Calculations on an O atom (neighbours Ga at 1.79 Å (which has 3 O), Ga at 1.88 Å (5 O), In at 2.26 Å (6 O); 3.21 Å from the defect) at an O vacancy (charge +1; the missing O was bonded to 2 Ga and 2 Zn; nearest metals Ga at 1.8 Å, Zn at 2.0 Å, Zn at 2.3 Å, Ga at 2.4 Å and Ga at 3.6 Å) in amorphous InGaZnO4 cooled from the melt at 3 K/ps with r²SCAN (remark: not checked against measurements; a learned potential made the glass; this form is never the stable one in HSE06) yield an A_iso(¹⁷O) of -49.8 MHz, an oxygen-17 principal hyperfine parameter A of smallest magnitude of -39.6 MHz, an intermediate-magnitude principal value of the ¹⁷O hyperfine tensor of -40.0 MHz and a ¹⁷O hyperfine tensor eigenvalue of greatest magnitude of -69.7 MHz.